DFT results

dipolar dissociation (DD) channel e⁻ + CHFI2 → H⁻ + [CFI2]⁺ + e⁻ (gas phase) by r2SCAN-D4//ωB97X-D3(BJ) (remark: not checked against measurements) → thermochemical threshold at 0 K 10.77 eV
gas-phase DEA pathway of HfCl2(NH2)2 with HfCl2(NH2)⁻ as the ionic fragment and NH2 as the neutral fragment by PBE0-D3(BJ)//ωB97X-D3(BJ) (remark: not checked against measurements) → thermochemical threshold at 0 K 3.67 eV
gas-phase DEA pathway of NbO(NH2)3 with NbO(NH2)2⁻ as the ionic fragment and NH2 as the neutral fragment by PBE0-D3(BJ)//ωB97X-D3(BJ) (remark: not checked against measurements; a structure keeps a stray imaginary mode) → thermochemical threshold at 0 K 3.44 eV
the gas-phase dissociative electron attachment e⁻ + Ru(allyl)(cod) → Ru(cod) + allyl⁻, cod: 1,5-cyclooctadiene by PBE0-D3(BJ)//ωB97X-D3(BJ) (remark: not checked against measurements) → thermochemical threshold at 0 K 2.33 eV
dipolar dissociation (DD) channel e⁻ + SnBr4 → Br⁻ + [SnBr3]⁺ + e⁻ (gas phase) by PBE0-D3(BJ)//ωB97X-D3(BJ) (remark: not checked against measurements) → thermochemical threshold at 0 K 7.91 eV
gas-phase ion-pair formation e⁻ + TiCpH3 → TiCpH2⁺ (rearranged) + H⁻ + e⁻ by B2GP-PLYP-D3(BJ)//ωB97X-D3(BJ) (remark: not checked against measurements) → thermochemical threshold at 0 K 8.23 eV
gas-phase dissociative electron attachment e⁻ + Mo(EtCp)(CO)(NO) → Mo(CO)(NO) + EtCp⁻ by r2SCAN-D4//ωB97X-D3(BJ) (remark: not checked against measurements; the double hybrid and the other functionals disagree; a ground state's spin is unsure) → thermochemical threshold at 0 K 2.74 eV
the gas-phase dissociative electron attachment e⁻ + YCl2Br → YCl2⁻ + Br by r2SCAN-D4//ωB97X-D3(BJ) (remark: not checked against measurements) → thermochemical threshold at 0 K 3.51 eV
the gas-phase dissociative ionization e⁻ + Ti(NMe2)(OH)2 → Ti(NMe2)(OH)⁺ + OH + 2 e⁻ by r2SCAN-D4//ωB97X-D3(BJ) (remark: not checked against measurements) → thermochemical threshold at 0 K 11.40 eV
the gas-phase dissociative electron attachment e⁻ + HNEt2 → CH3CHNHCH2CH3 + H⁻, parent molecule: diethylamine by CCSD(T)//ωB97X-D3(BJ) (remark: not checked against measurements) → thermochemical threshold at 0 K 3.17 eV
electron attachment to an isolated MoO2(NH2)2 molecule with dissociation into neutral MoO2(NH2) and the NH2⁻ anion by r2SCAN-D4//ωB97X-D3(BJ) (remark: not checked against measurements) → thermochemical threshold at 0 K 3.22 eV
gas-phase dissociative electron attachment e⁻ + ZnMe(GeH3) → ZnMe + GeH3⁻ by CCSD(T)//ωB97X-D3(BJ) (remark: not checked against measurements) → thermochemical threshold at 0 K 1.37 eV
CI2⁻ formation by electron attachment to gas-phase CHI2 with loss of a neutral hydrogen atom by CCSD(T)//ωB97X-D3(BJ) (remark: not checked against measurements) → thermochemical threshold at 0 K 1.61 eV
MoOFCl⁻ formation by electron attachment to gas-phase MoO2FCl with loss of a neutral oxygen atom by ωB97M-V//ωB97X-D3(BJ) (remark: not checked against measurements; unsure, as CCSD(T) disagrees) → thermochemical threshold at 0 K 3.92 eV
gas-phase reaction e + CrOF4 → CrOF3 + F⁺ + 2e by ωB97M-V//ωB97X-D3(BJ) (remark: not checked against measurements; the double hybrid and the other functionals disagree) → thermochemical threshold at 0 K 18.79 eV
gas-phase dissociative ionization e⁻ + IrCp(CO)(N2) → IrCp(N2)⁺ + CO + 2 e⁻ by B2GP-PLYP-D3(BJ)//ωB97X-D3(BJ) (remark: not checked against measurements) → thermochemical threshold at 0 K 9.71 eV
gas-phase dissociative ionization e⁻ + Hguan → (CH3)2NC(NH)NCH(CH3)2 + iPr⁺ + 2 e⁻, parent molecule: N,N'-diisopropyl-N'',N''-dimethylguanidine by PBE0-D3(BJ)//ωB97X-D3(BJ) → thermochemical threshold at 0 K 10.51 eV
electron-impact dissociative attachment of WO2H gas forming WO2 and H⁻ by r2SCAN-D4//ωB97X-D3(BJ) (remark: not checked against measurements) → thermochemical threshold at 0 K 2.66 eV
gas-phase dissociative electron attachment e⁻ + GaF3(PMe3) → GaF3⁻ + PMe3 by ωB97M-V//ωB97X-D3(BJ) (remark: not checked against measurements) → thermochemical threshold at 0 K -0.21 eV
gas-phase ion-pair formation e⁻ + SeH(OEt) → Se(OEt)⁺ + H⁻ + e⁻ by PBE0-D3(BJ)//ωB97X-D3(BJ) (remark: not checked against measurements) → thermochemical threshold at 0 K 10.78 eV
the gas-phase dissociative ionization e⁻ + Ru(allyl)(cod) → Ru(allyl) + cod⁺ + 2 e⁻, cod: 1,5-cyclooctadiene by r2SCAN-D4//ωB97X-D3(BJ) (remark: not checked against measurements) → thermochemical threshold at 0 K 11.62 eV
MoO2Cl⁺ + I + 2e⁻ channel in electron ionization of gaseous MoO2ClI by r2SCAN-D4//ωB97X-D3(BJ) (remark: not checked against measurements) → thermochemical threshold at 0 K 12.25 eV
gas-phase ion-pair formation e⁻ + AlH2(OEt) → AlH2⁻ + OEt⁺ (rearranged) + e⁻ by B2GP-PLYP-D3(BJ)//ωB97X-D3(BJ) (remark: not checked against measurements) → thermochemical threshold at 0 K 10.32 eV
the gas-phase dissociative electron attachment e⁻ + AlMe2Et → AlMe2 + C2H5⁻ by B2GP-PLYP-D3(BJ)//ωB97X-D3(BJ) (remark: not checked against measurements) → thermochemical threshold at 0 K 3.54 eV